Mg$_2$HfSnO$_6$ (#146); r2SCAN+U+rVV10; average volume per atom: 11.3 Å3/atom
SiAs2Se7 (P2/c); r2SCAN+rVV10; average volume per atom: 32.0 Å3/atom
Co$_5$Ge (#12); r²SCAN; average volume per atom: 11.3 Å3/atom
PtIn$_2$Te$_5$ (#12); r2SCAN+rVV10; average volume per atom: 29.2 Å3/atom
Cd3BeTe4 (Cmc21); HSE; average volume per atom: 31.6 Å3/atom
AgSiTe$_2$ (#129); r2SCAN+rVV10; average volume per atom: 24.2 Å3/atom
NbO2F (Imma); r²SCAN; average volume per atom: 15.2 Å3/atom
NaFe3O5 (Pnnm); r2SCAN+U; average volume per atom: 10.8 Å3/atom
Ba$_4$ZnScOsMoO$_{12}$ (#123); r2SCAN+U+rVV10; average volume per atom: 13.3 Å3/atom
AgCuAl$_2$Se$_4$ (#121); HSE; average volume per atom: 23.3 Å3/atom
Ru$_2$CrGa (#225); r²SCAN; average volume per atom: 13.2 Å3/atom
InSbO$_4$ (indium antimonate) (#113), no spin; r²SCAN; average volume per atom: 12.2 Å3/atom